First-principles data

Formula  Symmetry  Method  Result
Nb1 O5 P1  #85  r2SCAN  formation energy -2.7 eV/atom
(111) Bi1 La1 Pd1 surface  #129  r2SCAN  work function 3.4 eV